DFT results

## V_O near the a-HfO₂/a-SiO₂ interface, model 2, 1.8 Å into the amorphous HfO2 from interface 1, total charge 0, reaction: among the atoms of the O vacancy + H2, a step that breaks Hf-O, Hf-O, Hf-H, Hf-H, Hf-O and Hf-O and forms Hf-H, Hf-H, Hf-O and Hf-H
HISS results
remark: one path at one site in one model; a more direct path may be much lower; not checked against measurements
forward reaction barrier: 0.58 eV
reverse reaction barrier: 1.38 eV

## dangling bond on a Ge atom back-bonded to two Ge and one Si, near the interface between SiO₂ and unstrained Si₀.₂₅Ge₀.₇₅(001), 0.5 Å into the Si0.25Ge0.75 from interface 2, total charge 0, reaction: Ge-H + HF → Ge-F + H2
HISS results
remark: one path at one site in one model; not checked against measurements
forward reaction barrier: 1.84 eV